DFT results

Calculations on Xe (P6<sub>3</sub>/mmc, #194) with r2SCAN+D3(BJ) yield a conduction-band effective mass of 0.40 m0.

With rSCAN, we obtain for BaMg2P2O8 (P-3) (-2% biaxial strain in the (0001) plane) a conduction-band effective mass of 0.52 m0.

Calculations on t-ZrO<sub>2</sub> (under +0.75% shear between [001] and [110]) with GLLB-SC yield a conduction-band effective mass of 1.03 m0.

With PBEsol, we obtain for Pb<sub>5</sub>HgS<sub>6</sub> (C2/m, #12) (biaxially strained by -0.8% in the (001) plane) a conduction-band effective mass of 0.20 m0.

Calculations on SrPb<sub>2</sub>Te<sub>3</sub> (P-3m1, #164) with optB88-vdW yield a conduction-band effective mass of 0.17 m0.

Calculations on ordered Hf<sub>0.75</sub>Ti<sub>0.25</sub>S<sub>2</sub> (R-3m, #166) with BEEF-vdW yield a conduction-band effective mass of 0.70 m0.

Calculations on AgAlGeS<sub>4</sub> (I-4, #82) with PBEsol yield a conduction-band effective mass of 0.34 m0.

Calculations on NaLiGeTeO6 (R3) with HSE06 yield a conduction-band effective mass of 0.48 m0.

Calculations on BaSrSnS<sub>4</sub> (I4mm, #107) with PBEsol yield a conduction-band effective mass of 0.42 m0.

Calculations on tetragonal SrHfO<sub>3</sub> (uniaxial strain ε = +0.75% along [110]) with HSE06 yield a conduction-band effective mass of 0.58 m0.

Calculations on Ta<sub>2</sub>MoO<sub>8</sub> (Cmm2, #35) with optB88-vdW yield a conduction-band effective mass of 0.63 m0.

With r2SCAN+D3(BJ), we obtain for Al<sub>2</sub>B<sub>4</sub>N<sub>3</sub>As<sub>3</sub> (Amm2, #38) (lattice fixed to that of Ga<sub>2</sub>B<sub>4</sub>N<sub>3</sub>As<sub>3</sub>) a conduction-band effective mass of 0.47 m0.